## Ge(100)-(2×1), with one Br on each dimer atom, etch step (*Ge)2GeBr2 + HBr(g) → (*Ge)GeBr3 + *GeH (HBr breaking the Ge-Ge back bond; once the site has reacted with 1 Br2), 1.28 nm² cell
transition-state theory on HSE06-D3(BJ)//r2SCAN+rVV10 results
remark: r2SCAN+rVV10 missed its lab check on barriers; includes the strain of a crowded layer; one ligand starts as a bridge to another atom; other bonds change too
log10 of the rate of crossing the barrier in s⁻¹ (from the gas at 1 Torr, per free site, 25 °C): -29.6
log10 of the rate of crossing the barrier in s⁻¹ (from the gas at 1 Torr, per free site, 250 °C): -15.9
log10 of the rate of crossing the barrier in s⁻¹ (from the gas at 1 Torr, per free site, 600 °C): -8.4
log10 of the rate constant of crossing the barrier in s⁻¹ (from the adsorbed state, 25 °C): -24.1
log10 of the rate constant of crossing the barrier in s⁻¹ (from the adsorbed state, 250 °C): -9.0

## C11b MoSi2 (114)[1-10] symmetric tilt grain boundary containing interstitial F, area per solute atom of 0.81 nm²
PBEsol results
remark: not checked against measurements; the fracture surfaces are metastable
Rice-Wang change in the work of separation per solute atom (negative if embrittling) (solute at its most stable site on either fracture surface): -3.60 eV

## bare Si(100), with buckled dimers (p(2×2)), surface Si atom (bonded to 3 Si, and to O of the adsorbate; 0.4 Å below the adsorbate-free surface's top heavy atom) beside intact adsorbed SiMe3(OMe), coverage 0.85 per nm²
r2SCAN ΔSCF on r2SCAN+rVV10 geometries results
remark: its lab check passed, but had no case like this; at best metastable, as a reacted form is lower
core-level Si 2p3/2 binding energy (from the vacuum level of the adsorbate-free surface, calibrated to one measured line): 105.26 eV
core-level Si 2p3/2 binding-energy shift (relative to the substrate's own line): 1.02 eV
initial-state part of the Si 2p3/2 shift (relative to the substrate's own line): 0.89 eV
final-state (screening) part of the Si 2p3/2 shift (relative to the substrate's own line): 0.13 eV

## the gas-phase dissociative ionization e⁻ + MgMe(NH2) → MgMe⁺ + NH2 + 2 e⁻
r2SCAN-D4//ωB97X-D3(BJ) results
remark: not checked against measurements
thermochemical threshold energy at 0 K: 10.09 eV

## GaAl7N8 (Cm, No. 8), point defect Fe_Al, ordered alloy, Wyckoff position 2a, neighbors: 4 N, mean distance 1.90 Å, optimal growth conditions for incorporation on this site, element-referenced chemical potentials Fe: -0.09 eV, Al: -2.23 eV
r2SCAN with HSE06 band edges results
remark: the defect may not keep this charge in a larger cell; an unsure finite-size correction; not checked against measurements
formation energy with Fermi level at valence band top (charge +3): 0.47 eV

## electron-attachment-induced fragmentation of vapor-phase InOF into InF⁻ and neutral O
ωB97M-V//ωB97X-D3(BJ) results
remark: not checked against measurements
thermochemical threshold energy at 0 K: 1.70 eV

## Mo(110) + 14.3 Cl/nm² (adsorbed on the bare surface), removal of one surface atom as MoCl4(g), simulation cell with a 0.84 nm² cross-section parallel to the surface
rev-vdW-DF2//r2SCAN+rVV10 results
remark: not checked against measurements; a rebuilt layer, which a real surface needn't reach; an upper bound
removal energy (at the easiest site found, with any ligands taken from the surface): -0.14 eV

## methylated amorphous SiO2 with 2.8 × 10¹⁴ Si-CH3/cm² and 1.4 × 10¹⁴ OH/cm² (SiOCH model), reaction [C4H12NSi]* + Ru(PhEt)(Et-chd) → [C4H12NSi]Ru(PhEt)* + Et-chd (Ru(PhEt)(Et-chd) = (1-ethyl-1,4-cyclohexadiene)(ethylbenzene)ruthenium) at a full inhibitor layer of bis(dimethylamino)dimethylsilane (bound by SiMe2(NMe2)2 + H* → SiC4H12N* + C2H7N; 0.7 per nm²), in-plane cell area 1.45 nm², pressure of the gas 10 Pa
transition-state theory on rev-vdW-DF2//r2SCAN+rVV10 results
remark: not checked against measurements; from a constrained structure, not a true saddle; one patch of a glass that a learned potential made; other bonds change too; the slab may have a lower form; with estimated vibrations
log10 of the net rate per site in s⁻¹, ignoring competing reactions (150 °C): -29.8
log10 of the net rate per site in s⁻¹, ignoring competing reactions (250 °C): -24.6
log10 of the net rate per site in s⁻¹, ignoring competing reactions (350 °C): -21.1

## substitutional Al at the Ir site of the Σ5 (310)[001] symmetric tilt grain boundary in CsCl-type IrAl, areal concentration: one antisite defect in every 0.85 nm²
r2SCAN results
remark: not checked against measurements
segregation energy from a substitutional site in bulk IrAl (negative if bound) (most stable site): -1.67 eV

## Hf(NMe2)4 adsorbed on β-Si3N4(0001) with 6.0 OH and 6.0 NH per nm², coverage 0.67 per nm², intact
rev-vdW-DF2//r2SCAN+rVV10 results
remark: not checked against measurements; the surface is metastable, as it has a lower form; at best metastable, as a reacted form is lower in r2SCAN+rVV10
adsorption energy (negative if bound): -0.86 eV

## reaction Cu(P(CH3)3)(acac)* → Cu(acac)* + P(CH3)3* on Al-terminated θ-CuAl2(001), acac: acetylacetonate
harmonic transition-state theory on RPBE//rev-vdW-DF2 results
remark: a bond is so stretched that an adsorbate may be little more than its pieces; the barrier may be far too high, as the path may not begin at the reactant's lowest pose
log10 of the forward rate constant in s⁻¹ (200 °C): 4.3
log10 of the forward rate constant in s⁻¹ (300 °C): 5.7
log10 of the forward rate constant in s⁻¹ (400 °C): 6.7

## monoclinic HfO2, point defect Ag_Hf, total magnetization (μB): 1 for q = +2, 0 for q = +1, metastable minimum for q = +1
HSE06 results
remark: the host also self-traps holes; such barriers missed their lab check, and real ones can be far lower
classical capture barrier from the configuration-coordinate curves (hole capture at charge +1): 0.16 eV